{"compound": "Sr2Zn3O5", "system": "(010) slab, thickness: approx. 8 Å, indexing: ordered cell", "method": "sX-LDA", "EA [eV]": 2.64}
{"compound": "A15 Nb3Ir", "system": "Na substitutional on Ir (NaIr), 1 of 8 replaced", "method": "r2SCAN", "energy of substitution [eV]": 5.82}
{"compound": "(110)-oriented tetragonal Ca5PdAu4 surface", "space_group": "P4/mmm, No. 123", "system": "10.0 Å thick film", "method": "r2SCAN", "mean NN distance [Å]": 2.972, "film thickness t from the outermost nuclear positions [Å]": 7.878, "smallest interatomic separation [Å]": 2.866}
{"compound": "(10-11)-oriented rhombohedral LaY4Al2 surface", "space_group": "R-3m, No. 166", "system": "9.0 Å thick film", "method": "PBEsol", "electron work function [eV]": 2.86}